Computed values

mBEEF gives K2InBiI6 (No. 146) a calculated bandgap of 1.05 eV.

rev-vdW-DF2 predicts that Pt4In3Sn (I4/mmm) has a calculated bandgap of 0.00 eV.

DFT-HSE06 gives Pb3ZnSSe3 (No. 38) (1.5 GPa) a calculated bandgap of 0.75 eV.

N12-SX gives C14H24N2NiO15P4 (No. 15) ((001) biaxial strain, ε_∥ = +2%, ε_⊥ = 0) a calculated bandgap of 4.03 eV.

DFT-HSE06 predicts that LiZnGe (No. 194) has a calculated bandgap of 0.00 eV.

DFT-HSE06 gives InGaAl2Sb4 (No. 16) a calculated bandgap of 0.00 eV.

DFT-r2SCAN gives BSiSbN4 (No. 146) a calculated bandgap of 2.95 eV.

DFT-HSE06 gives In4PAsSb2 (No. 39) a calculated bandgap of 0.33 eV.

optB88-vdW predicts that AlGa3Te3Se (No. 8) (under biaxial strain of +0.5% in the (001) plane) has a calculated bandgap of 0.80 eV.

DFT-HSE06 predicts that RbMoBr6 (No. 166) has a calculated bandgap of 1.24 eV.

evGW0@r2SCAN gives In2TeSe (P63mc) a calculated bandgap of 1.13 eV.

DFT-HSE06 gives alpha-quartz germanium dioxide (No. 152) (ε_[0001] = -3%, uniaxial) a calculated bandgap of 5.53 eV. Measurements on unstrained GeO2 (hexagonal, quartz type, P3121) find a band gap of 6.6 eV.

mBJ predicts that ZrSb2O6F2 (P-3m1) has a calculated bandgap of 4.24 eV.

DFT-r2SCAN gives ScTiCu4In2 (No. 123) (ordered P4/mmm structure with 33% unlike-atom pairs) a calculated bandgap of 0.00 eV.

DD-RSH-CAM predicts that scheelite-type strontium tungstate has a calculated bandgap of 7.78 eV.

AM05 predicts that BaBF5 (No. 31) has a calculated bandgap of 7.91 eV.